Calculated properties

According to a mean-field microkinetic model on RPBE//rev-vdW-DF2 (worse than guessing on published processes), thermal ALD of Ir on Ir(111) from Ir(acac)(CO)2, then AlH3(N(CH3)3) (doses: 10 Pa for 2 s then 100 Pa for 10 s, with 5 s purges, acac: acetylacetonate) (remark: this model missed its lab check; the model has no sink for the precursor's carbon, so any that stays limits growth; the cycles deposit an excess of the co-reactant's metal, with solid IrAl favoured; the co-reactant alone keeps depositing its own metal) has a net Ir growth per cycle (200 °C) of 0.00 atoms/nm² and a net Ir growth per cycle (300 °C) of 0.00 atoms/nm².